Relaxed structures from a DFT study of interstitial W at the 1/2⟨111⟩ 71° mixed dislocation in W (Im-3m)

They can include metastable forms and reference structures, such as a clean host or a free molecule. Learned potentials proposed many of the starting structures, and made any amorphous part.

The defect in the dipole's cell (W610), relaxed in PBEsol with the first 417 atoms held:
610
Lattice="37.532 0 -0.4553 1.2473 31.2353 0.4388 0 0 8.1959" pbc="T T T"
W 36.922 8.81 -0.157
W 33.022 10.916 -0.154
W 36.726 13.341 -0.213
W 33.29 2.059 -0.055
W 29.279 4.149 -0.1
W 21.42 4.219 -0.142
W 37.208 4.397 -0.07
W 25.363 6.362 -0.116
W 33.159 6.452 -0.11
W 17.566 6.561 -0.118
W 29.231 8.595 -0.12
W 21.526 8.669 -0.101
W 25.385 10.83 -0.106
W 17.797 11.057 -0.054
W 29.192 13.066 -0.135
W 21.614 13.177 -0.065
W 37.399 0.061 0.01
W 13.908 8.953 -0.039
W 6.756 9.249 0.12
W 10.371 11.446 0.058
W 6.653 13.708 0.131
W 2.994 11.273 0.212
W 3.523 6.744 0.343
W 3.838 2.419 0.469
W 7.911 0.322 0.568
W 7.907 4.784 0.565
W 15.943 0.062 0.672
W 20.04 2.066 0.737
W 11.978 2.424 0.666
W 35.546 11.012 0.735
W 35.432 15.554 0.689
W 24.043 4.155 0.781
W 31.907 4.207 0.823
W 16.131 4.413 0.751
W 27.957 6.356 0.797
W 20.171 6.474 0.792
W 35.771 6.537 0.798
W 12.288 6.76 0.789
W 24.091 8.611 0.802
W 31.803 8.641 0.783
W 16.423 8.842 0.838
W 27.934 10.818 0.79
W 20.313 10.959 0.836
W 24.13 13.098 0.822
W 31.718 13.124 0.751
W 35.968 2.169 0.872
W 12.826 11.303 0.92
W 16.62 13.393 0.892
W 20.399 15.504 0.876
W 16.709 17.959 0.935
W 9.076 9.259 1.008
W 9.16 13.718 0.997
W 12.926 15.843 0.955
W 9.161 18.182 1.005
W 5.337 20.39 1.029
W 12.977 20.359 0.983
W 1.452 22.523 1.033
W 16.852 22.491 0.982
W 9.16 22.655 1.008
W 13.052 24.835 1.013
W 5.264 24.85 1.003
W 1.271 26.945 0.972
W 17.036 26.93 1.043
W 9.16 27.111 1.008
W 5.193 29.272 0.968
W 13.122 29.267 1.047
W 5.451 11.428 1.072
W 1.678 13.475 1.123
W 5.385 15.907 1.051
W 1.591 18.018 1.079
W 1.912 8.925 1.174
W 2.36 4.516 1.311
W 6.277 6.861 1.318
W 2.561 0.18 1.399
W 6.558 2.53 1.437
W 10.575 0.283 1.526
W 14.682 2.297 1.61
W 10.719 4.663 1.593
W 34.229 13.221 1.635
W 37.92 15.684 1.569
W 26.66 4.128 1.707
W 18.784 4.309 1.671
W 34.549 4.293 1.742
W 22.768 6.404 1.702
W 30.556 6.389 1.712
W 14.949 6.658 1.708
W 26.66 8.584 1.707
W 18.968 8.748 1.732
W 34.368 8.715 1.682
W 30.483 10.849 1.685
W 22.843 10.88 1.731
W 26.659 13.057 1.709
W 11.452 9.096 1.848
W 15.3 11.17 1.795
W 19.111 13.28 1.779
W 15.421 15.735 1.838
W 7.911 11.514 1.931
W 11.654 13.638 1.864
W 7.902 15.95 1.929
W 11.69 18.141 1.892
W 15.507 20.279 1.878
W 7.886 20.421 1.924
W 4.017 22.598 1.932
W 11.729 22.629 1.912
W 15.649 24.765 1.923
W 7.863 24.883 1.917
W 3.912 27.032 1.891
W 11.777 27.084 1.933
W 7.839 29.327 1.903
W 4.376 9.074 2.019
W 4.16 13.613 1.998
W 4.102 18.114 1.963
W 15.78 29.173 1.978
W 0.517 11.131 2.072
W 0.861 6.637 2.158
W 5.245 0.282 2.342
W 1.129 2.289 2.257
W 5.096 4.655 2.27
W 9.261 2.533 2.429
W 13.256 0.18 2.469
W 17.369 2.176 2.541
W 9.531 6.867 2.54
W 36.726 13.341 2.519
W 29.279 4.149 2.632
W 21.42 4.219 2.59
W 13.451 4.529 2.555
W 25.363 6.362 2.616
W 33.159 6.452 2.622
W 17.566 6.561 2.614
W 29.231 8.595 2.612
W 21.526 8.669 2.631
W 36.922 8.81 2.575
W 25.385 10.83 2.626
W 33.022 10.916 2.578
W 29.192 13.066 2.597
W 37.399 0.061 2.742
W 33.29 2.059 2.677
W 37.208 4.397 2.662
W 13.908 8.953 2.693
W 17.797 11.057 2.678
W 21.614 13.177 2.667
W 14.137 13.515 2.74
W 17.91 15.619 2.723
W 10.371 11.446 2.79
W 10.42 15.925 2.807
W 14.206 18.062 2.78
W 6.628 18.173 2.849
W 10.435 20.409 2.82
W 6.588 22.644 2.835
W 14.294 22.57 2.815
W 2.66 24.786 2.824
W 10.456 24.877 2.831
W 6.541 27.09 2.815
W 2.529 29.18 2.769
W 10.478 29.326 2.844
W 6.756 9.249 2.852
W 2.994 11.273 2.944
W 6.653 13.708 2.863
W 2.88 15.809 2.904
W 2.798 20.323 2.869
W 14.401 27.02 2.856
W 3.523 6.744 3.075
W 3.838 2.419 3.201
W 7.911 0.322 3.3
W 7.907 4.784 3.297
W 15.943 0.062 3.404
W 11.978 2.424 3.398
W 35.432 15.554 3.421
W 20.04 2.066 3.469
W 24.043 4.155 3.513
W 16.131 4.413 3.483
W 27.957 6.356 3.529
W 20.171 6.474 3.524
W 35.771 6.537 3.53
W 12.288 6.76 3.521
W 24.091 8.611 3.534
W 31.803 8.641 3.515
W 27.934 10.818 3.522
W 35.546 11.012 3.467
W 31.718 13.124 3.483
W 35.968 2.169 3.604
W 31.907 4.207 3.555
W 16.423 8.842 3.57
W 20.313 10.959 3.568
W 24.13 13.098 3.554
W 16.62 13.393 3.624
W 20.399 15.504 3.608
W 9.076 9.259 3.741
W 12.826 11.303 3.652
W 9.16 13.718 3.729
W 12.926 15.843 3.687
W 16.709 17.959 3.667
W 9.161 18.182 3.737
W 12.977 20.359 3.715
W 16.852 22.491 3.714
W 9.16 22.655 3.74
W 13.052 24.835 3.745
W 5.264 24.85 3.735
W 1.271 26.945 3.704
W 9.16 27.111 3.74
W 5.193 29.272 3.7
W 5.451 11.428 3.804
W 5.385 15.907 3.783
W 1.591 18.018 3.811
W 5.337 20.39 3.761
W 1.452 22.523 3.765
W 17.036 26.93 3.775
W 13.122 29.267 3.779
W 1.912 8.925 3.906
W 1.678 13.475 3.855
W 2.36 4.516 4.043
W 6.277 6.861 4.05
W 2.561 0.18 4.131
W 6.558 2.53 4.169
W 10.576 0.283 4.258
W 14.682 2.297 4.342
W 10.719 4.663 4.325
W 37.92 15.684 4.301
W 26.66 4.128 4.439
W 18.784 4.309 4.403
W 22.768 6.404 4.434
W 30.556 6.389 4.444
W 14.949 6.658 4.44
W 26.66 8.584 4.439
W 34.368 8.715 4.414
W 30.483 10.849 4.417
W 26.659 13.057 4.441
W 34.229 13.221 4.367
W 34.549 4.293 4.474
W 18.968 8.748 4.464
W 22.843 10.88 4.463
W 15.3 11.17 4.526
W 19.111 13.28 4.511
W 11.452 9.096 4.58
W 11.655 13.638 4.596
W 15.421 15.735 4.57
W 11.69 18.141 4.624
W 15.507 20.279 4.61
W 11.729 22.629 4.644
W 7.863 24.883 4.649
W 3.912 27.032 4.623
W 7.839 29.327 4.635
W 7.911 11.514 4.663
W 4.16 13.613 4.73
W 7.902 15.95 4.661
W 4.102 18.114 4.695
W 7.886 20.421 4.656
W 4.017 22.598 4.664
W 15.649 24.765 4.655
W 11.777 27.084 4.665
W 15.78 29.173 4.71
W 4.376 9.074 4.751
W 0.517 11.131 4.804
W 0.861 6.637 4.89
W 1.129 2.289 4.989
W 5.096 4.655 5.002
W 5.245 0.282 5.074
W 13.256 0.18 5.201
W 9.261 2.533 5.161
W 17.369 2.176 5.273
W 21.42 4.219 5.322
W 13.451 4.529 5.287
W 25.363 6.362 5.348
W 17.566 6.561 5.346
W 9.53 6.866 5.272
W 29.231 8.595 5.344
W 36.922 8.81 5.307
W 33.022 10.916 5.31
W 29.192 13.066 5.329
W 36.726 13.341 5.251
W 33.29 2.059 5.409
W 29.279 4.149 5.364
W 37.207 4.397 5.394
W 33.159 6.452 5.354
W 21.526 8.669 5.363
W 13.908 8.953 5.425
W 25.385 10.83 5.358
W 17.797 11.057 5.41
W 21.614 13.177 5.399
W 37.399 0.061 5.474
W 10.371 11.446 5.522
W 14.137 13.515 5.472
W 17.91 15.619 5.455
W 10.42 15.925 5.539
W 14.206 18.062 5.511
W 14.294 22.57 5.547
W 6.541 27.09 5.547
W 2.529 29.18 5.501
W 6.756 9.249 5.584
W 6.653 13.708 5.595
W 2.88 15.809 5.636
W 6.628 18.173 5.581
W 2.798 20.323 5.601
W 10.435 20.409 5.552
W 6.588 22.644 5.567
W 2.66 24.786 5.556
W 10.456 24.877 5.563
W 14.401 27.02 5.588
W 10.478 29.326 5.576
W 2.994 11.273 5.676
W 3.523 6.744 5.807
W 3.838 2.419 5.933
W 7.911 0.322 6.032
W 7.907 4.784 6.029
W 15.943 0.062 6.136
W 11.978 2.424 6.13
W 20.04 2.066 6.201
W 24.043 4.155 6.245
W 16.131 4.413 6.215
W 31.803 8.641 6.246
W 35.546 11.012 6.199
W 31.718 13.124 6.215
W 35.432 15.554 6.153
W 35.968 2.169 6.336
W 31.907 4.207 6.287
W 27.957 6.356 6.261
W 20.171 6.474 6.256
W 35.771 6.537 6.262
W 12.288 6.76 6.253
W 24.091 8.611 6.266
W 16.423 8.842 6.302
W 27.934 10.818 6.254
W 20.313 10.959 6.3
W 24.13 13.098 6.286
W 20.399 15.504 6.34
W 12.826 11.303 6.384
W 16.62 13.393 6.356
W 12.926 15.843 6.419
W 16.709 17.959 6.399
W 12.977 20.359 6.447
W 16.852 22.491 6.446
W 1.271 26.945 6.436
W 5.193 29.272 6.432
W 9.076 9.26 6.472
W 5.451 11.428 6.536
W 9.16 13.718 6.46
W 5.385 15.907 6.515
W 1.591 18.018 6.543
W 9.161 18.182 6.469
W 5.337 20.39 6.493
W 1.452 22.523 6.497
W 9.16 22.655 6.472
W 13.052 24.835 6.477
W 5.264 24.85 6.467
W 17.036 26.93 6.507
W 9.16 27.111 6.472
W 13.122 29.267 6.511
W 1.912 8.925 6.638
W 1.678 13.475 6.587
W 2.36 4.516 6.775
W 6.277 6.861 6.782
W 2.561 0.18 6.863
W 6.558 2.53 6.901
W 10.575 0.283 6.99
W 37.92 15.684 7.033
W 14.682 2.297 7.074
W 18.784 4.309 7.135
W 10.719 4.663 7.057
W 34.368 8.715 7.146
W 30.483 10.849 7.149
W 34.229 13.221 7.099
W 26.66 4.128 7.171
W 34.549 4.293 7.206
W 22.768 6.404 7.166
W 30.556 6.389 7.176
W 14.949 6.658 7.172
W 26.66 8.584 7.171
W 18.968 8.748 7.196
W 22.843 10.88 7.195
W 26.659 13.057 7.173
W 19.111 13.28 7.243
W 11.452 9.096 7.312
W 15.3 11.17 7.259
W 11.654 13.638 7.328
W 15.421 15.735 7.302
W 15.507 20.279 7.342
W 7.911 11.514 7.395
W 7.902 15.95 7.393
W 4.102 18.114 7.427
W 11.69 18.141 7.356
W 7.886 20.421 7.388
W 4.017 22.598 7.396
W 11.729 22.629 7.376
W 15.649 24.765 7.387
W 7.863 24.883 7.381
W 3.912 27.032 7.355
W 11.777 27.084 7.397
W 15.78 29.173 7.442
W 7.839 29.327 7.367
W 4.376 9.074 7.483
W 0.517 11.131 7.536
W 4.16 13.613 7.462
W 0.861 6.637 7.622
W 1.129 2.289 7.721
W 5.096 4.655 7.734
W 5.245 0.282 7.806
W 13.256 0.18 7.933
W 9.261 2.532 7.893
W 17.369 2.176 8.005
W 13.451 4.529 8.019
W 9.531 6.866 8.004
W 14.137 13.515 8.204
W 17.91 15.619 8.187
W 14.206 18.062 8.244
W 2.529 29.18 8.234
W 10.42 15.925 8.271
W 6.628 18.173 8.313
W 2.798 20.323 8.333
W 10.435 20.409 8.284
W 6.588 22.644 8.299
W 14.294 22.57 8.279
W 2.66 24.786 8.288
W 10.456 24.877 8.295
W 14.401 27.02 8.32
W 6.541 27.09 8.279
W 10.478 29.326 8.308
W 2.88 15.809 8.368
W 25.342 1.909 -0.124
W 22.326 26.714 0.172
W 22.573 31.048 0.25
W 26.575 28.693 0.31
W 30.59 30.972 0.38
W 30.843 26.632 0.461
W 34.724 28.972 0.462
W 35.315 20.095 0.636
W 35.024 24.6 0.557
W 31.655 17.635 0.713
W 31.5 22.141 0.657
W 27.982 1.916 0.814
W 27.92 15.294 0.782
W 24.159 17.588 0.838
W 27.893 19.745 0.771
W 27.816 24.209 0.75
W 20.491 20.041 0.917
W 24.248 22.063 0.876
W 20.802 24.571 1.014
W 21.136 28.944 1.111
W 25.09 26.565 1.171
W 25.251 30.946 1.198
W 29.306 28.722 1.288
W 33.277 31.076 1.319
W 33.534 26.749 1.414
W 37.398 29.079 1.388
W 37.813 20.218 1.522
W 33.954 22.296 1.532
W 37.604 24.699 1.461
W 34.139 17.761 1.591
W 30.361 19.837 1.633
W 30.131 24.299 1.559
W 22.701 1.966 1.669
W 30.63 1.976 1.749
W 30.433 15.338 1.66
W 26.66 17.526 1.707
W 26.654 21.967 1.706
W 22.895 15.386 1.757
W 19.192 17.835 1.82
W 22.956 19.894 1.788
W 19.361 22.386 1.875
W 23.423 24.45 1.941
W 19.674 26.83 1.965
W 19.88 31.177 2.044
W 23.856 28.797 2.071
W 28.007 26.502 2.197
W 27.92 30.915 2.157
W 36.178 26.853 2.334
W 32.028 28.848 2.257
W 35.965 31.187 2.251
W 36.455 22.416 2.416
W 32.513 24.481 2.418
W 32.938 15.431 2.539
W 36.627 17.891 2.472
W 32.83 19.965 2.493
W 25.343 1.909 2.607
W 25.402 15.312 2.636
W 29.16 17.549 2.575
W 25.421 19.776 2.648
W 29.042 22.046 2.556
W 21.676 17.704 2.7
W 18.009 20.173 2.767
W 21.85 22.257 2.753
W 18.233 24.679 2.832
W 22.36 26.706 2.898
W 18.449 29.068 2.907
W 26.161 24.347 2.969
W 26.582 28.7 3.04
W 22.57 31.053 2.982
W 30.594 30.975 3.107
W 30.824 26.622 3.212
W 34.724 28.97 3.195
W 35.034 24.601 3.3
W 31.653 17.639 3.444
W 35.311 20.098 3.37
W 31.464 22.173 3.407
W 27.981 1.915 3.546
W 27.919 15.295 3.513
W 27.894 19.757 3.502
W 24.163 17.589 3.573
W 20.492 20.047 3.647
W 24.284 22.093 3.591
W 20.837 24.575 3.736
W 21.14 28.941 3.842
W 25.127 26.543 3.921
W 25.25 30.947 3.93
W 29.314 28.743 4.023
W 37.398 29.078 4.12
W 33.276 31.075 4.051
W 29.714 24.39 4.225
W 37.605 24.7 4.195
W 33.521 26.748 4.153
W 34.139 17.761 4.321
W 37.812 20.219 4.255
W 33.939 22.304 4.267
W 22.701 1.966 4.402
W 30.434 15.338 4.39
W 26.66 17.532 4.439
W 30.364 19.836 4.357
W 26.667 22.024 4.431
W 30.63 1.976 4.481
W 22.894 15.386 4.489
W 22.959 19.903 4.518
W 19.193 17.834 4.552
W 19.363 22.384 4.601
W 23.483 24.446 4.633
W 19.68 26.832 4.691
W 23.85 28.797 4.795
W 19.881 31.177 4.776
W 28.042 26.528 4.879
W 27.917 30.919 4.89
W 32.028 28.853 4.986
W 35.965 31.188 4.983
W 36.451 22.418 5.148
W 32.397 24.501 5.123
W 36.175 26.852 5.067
W 36.627 17.891 5.203
W 32.83 19.968 5.224
W 25.341 1.91 5.339
W 32.938 15.431 5.27
W 29.16 17.548 5.306
W 29.032 22.035 5.295
W 25.403 15.313 5.367
W 21.677 17.707 5.432
W 25.426 19.788 5.378
W 18.009 20.172 5.498
W 21.847 22.253 5.472
W 18.226 24.679 5.556
W 22.356 26.7 5.62
W 18.45 29.066 5.638
W 22.571 31.05 5.716
W 27.007 24.351 5.816
W 26.574 28.702 5.77
W 30.594 30.978 5.843
W 30.82 26.636 5.936
W 34.724 28.972 5.927
W 35.016 24.602 6.021
W 35.311 20.099 6.101
W 31.456 22.179 6.123
W 27.92 15.295 6.244
W 31.654 17.635 6.175
W 27.899 19.752 6.23
W 27.981 1.915 6.28
W 24.163 17.592 6.302
W 24.284 22.114 6.323
W 20.494 20.045 6.378
W 20.768 24.568 6.451
W 25.119 26.543 6.606
W 21.138 28.94 6.571
W 29.305 28.741 6.748
W 25.248 30.943 6.663
W 33.276 31.075 6.784
W 29.79 24.391 6.902
W 37.602 24.7 6.925
W 33.525 26.745 6.878
W 37.398 29.079 6.852
W 37.812 20.22 6.986
W 33.939 22.307 6.989
W 22.7 1.967 7.134
W 30.434 15.337 7.123
W 34.14 17.761 7.052
W 30.369 19.824 7.085
W 30.63 1.975 7.214
W 22.894 15.386 7.22
W 26.66 17.527 7.171
W 22.964 19.907 7.244
W 26.678 21.981 7.173
W 19.193 17.834 7.282
W 19.353 22.378 7.334
W 23.201 24.408 7.324
W 19.668 26.834 7.427
W 23.851 28.788 7.526
W 19.88 31.177 7.508
W 28.007 26.533 7.618
W 27.916 30.917 7.623
W 32.028 28.854 7.719
W 35.966 31.188 7.716
W 32.445 24.492 7.838
W 36.174 26.851 7.797
W 36.627 17.892 7.935
W 36.45 22.419 7.877
W 32.938 15.431 8.003
W 29.164 17.546 8.039
W 32.834 19.959 7.954
W 29.081 21.988 8.015
W 25.403 15.313 8.098
W 25.427 19.778 8.106
W 25.538 24.239 8.116
W 21.675 17.704 8.162
W 18.007 20.17 8.231
W 21.82 22.234 8.216
W 18.23 24.68 8.295
W 18.449 29.068 8.371
